Computed values

Task: estimate the r2SCAN result for niobium trialuminide (I4/mmm, #139) (D0₂₂ type, tensile loading along [001] superimposed on 8 GPa hydrostatic pressure held fixed, remaining stresses relaxed, stress and strain referred to the pressurized reference state).
Answer: bond distance r_Nb–Al (bond with the largest elongation, ε_tensile = 0%) 2.823 Å, bond distance r_Nb–Al (bond with the largest elongation, ε_tensile = 1%) 2.837 Å, bond distance r_Nb–Al (bond with the largest elongation, ε_tensile = 2.5%) 2.858 Å, bond distance r_Nb–Al (bond with the largest elongation, ε_tensile = 5%) 2.895 Å, bond distance r_Nb–Al (bond with the largest elongation, ε_tensile = 7.5%) 2.932 Å and bond distance r_Nb–Al (bond with the largest elongation, ε_tensile = 10%) 2.970 Å